Simulation summary

DFT-r2SCAN gives RbSc4As3Te2 (space group R-3m, rhombohedral) an enthalpy of formation of -1.50 eV per atom.